La3Ni2B2N3 in I4/mmm, r²SCAN geometry; r²SCAN + spin-orbit coupling; areal ballistic conductance for transport normal to the (001) plane: 0.284 ×10¹⁵ S/m²; areal ballistic conductance for transport normal to the (100) plane: 0.597 ×10¹⁵ S/m²; areal ballistic conductance for transport normal to the (110) plane: 0.585 ×10¹⁵ S/m²; areal ballistic conductance for transport normal to the (101) plane: 0.588 ×10¹⁵ S/m²; areal ballistic conductance for transport normal to the (111) plane: 0.581 ×10¹⁵ S/m²
pristine platinum (111) surface, one impact of a neutral 4 eV Xe atom, 45° off-normal incidence, aimed along a line 1.59 Å from one top-layer Pt atom and 1.69 Å from another, substrate temperature 0 K, depths relative to the highest substrate atom, negative above it; r²SCAN molecular dynamics (remark: one trajectory, not a mean); change in potential energy ΔU at t = 431.3 fs: 0.71 eV; change in potential energy ΔU at t = 473.3 fs: 0.78 eV
methylated amorphous SiO2 with 2.8 Si-CH3/nm² and 1.4 OH/nm² (model of SiOCH), 3-hexyne adsorbed, 1.45 nm² supercell; r²SCAN+rVV10 (remark: one patch of a glass that a learned potential made; the slab may have a lower form); shortest carbon–hydrogen distance, from the molecule to the surface: 2.09 Å; total Bader charge of the adsorbed molecule: 0.05 e
gaseous CoO(OH)⁺, quartet, cation of: hydroxooxocobalt; ωB97X-D3(BJ) (remark: a ground state's spin is unsure); shortest centre–ligand Co–O bond distance: 1.677 Å; center-to-ligand d_max(Co–O): 1.693 Å; O-Co-O bond angle: 179 °
MoSi2 in I4/mmm, C11b structure, under a constant hydrostatic pressure of 8 GPa, in tension along [100], other stresses relaxed, stress and strain counted from the hydrostatic state; PBEsol (remark: past the first instability in r2SCAN); true axial stress σ_t under 15% tensile strain: 40.1 GPa; true axial stress σ_t under 16.2% tensile strain: 39.0 GPa; true axial stress σ_t under 17.5% tensile strain: 36.9 GPa
wurtzite AlN in P63mc, interstitial Zn atom (Zn_i), isotropic average, with 1e20 neutral defects per cm³; PBEsol (partly with r²SCAN force constants) + T-matrix and Boltzmann transport (remark: the same calculation in r2SCAN missed its lab check); κ_L reduction at 300 K: 67 %; additional thermal resistivity at 300 K: 6.5 m K/kW
substrate-free film of 6 cation layers cut parallel to (10-10) from a wurtzite-type ZnO crystal (P63mc), 1 added O per 34 Å² on each face, bound as peroxide, 2×1 supercell; r²SCAN+rVV10 (remark: not checked against measurements); σ_surf along the 6.46 Å cell vector (tension-positive convention): -1.41 N/m; surface stress f_⊥ (perpendicular to the 6.46 Å cell edge, positive for tension): -0.20 N/m; absolute shear surface stress along the 6.46 Å lattice vector: 0.01 N/m
Ni + Cu system (two neutral atoms in free space), lowest electronic state found, unrestricted calculation; scalar-relativistic Hartree-Fock (remark: unlike r2SCAN's); 2M_S at R = 0.9 Å: 5; 2M_S at R = 1 Å: 3; 2M_S at R = 1.2 Å: 3; 2M_S at R = 1.3 Å: 3; 2M_S at R = 1.4 Å: 3; 2M_S at R = 1.5 Å: 3